DFT results

## C10H6Cl2N2S2 [P-1], at 2 GPa
r2SCAN+D3(BJ) results
directional harmonic mean hole mass ⟨1/mh*⟩⁻¹: 3.893 m0

## barium zinc oxide (Ba2ZnO3) [Immm]
MGGAC results
remark: doubtful
directional harmonic mean hole mass ⟨1/mh*⟩⁻¹: 1.704 m0

## lanthanum gallium tin oxide (La3Ga5SnO14) [P321]
r2SCAN results
directional harmonic mean hole mass ⟨1/mh*⟩⁻¹: 3.237 m0

## C5H10N10S2 [P-1]
rVV10 results
remark: doubtful: two programs disagree under rVV10
directional harmonic mean hole mass ⟨1/mh*⟩⁻¹: 6.164 m0

## yttrium gallium aluminum nitride (YGa3Al2N6) [C222]
WC results
remark: doubtful
directional harmonic mean hole mass ⟨1/mh*⟩⁻¹: 2.206 m0

## LiLa2AgO2Se2 [P-4m2]
r2SCAN results
directional harmonic mean hole mass ⟨1/mh*⟩⁻¹: 0.591 m0

## calcium titanium lead oxide (CaTiPb2O6) [F-43m], constrained to the SrTiPb2O6 lattice
EV93 results
remark: doubtful
directional harmonic mean hole mass ⟨1/mh*⟩⁻¹: 1.461 m0

## Mg2CdZnO4 [P3m1], +1.2% biaxial strain in the (0001) plane
rSCAN results
directional harmonic mean hole mass ⟨1/mh*⟩⁻¹: 1.088 m0

## lanthanum silver titanium oxide (LaAgTiO4) [P4/nmm], under 6 GPa
r2SCAN results
directional harmonic mean hole mass ⟨1/mh*⟩⁻¹: 1.226 m0

## GeFBr [P2_1/m], constrained to the SnFBr lattice
rVV10 results
directional harmonic mean hole mass ⟨1/mh*⟩⁻¹: 0.850 m0

## sodium barium zinc antimonide (NaBaZnSb) [F-43m], constrained to the NaBaHgSb lattice
r2SCAN results
remark: doubtful
directional harmonic mean hole mass ⟨1/mh*⟩⁻¹: 0.680 m0

## C2H2N4O12 [P2_1/c], (010) biaxial strain, ε = +2.4%
r2SCAN+D3(BJ) results
remark: doubtful
directional harmonic mean hole mass ⟨1/mh*⟩⁻¹: 5.163 m0